Computed values

crystal & space group & system & method & computed E$_{gap}$ [eV] \\
\hline
Ba3Mg2Bi3 & P-4m2 & at 4.5 GPa & PBE+D3 & 0.00 \\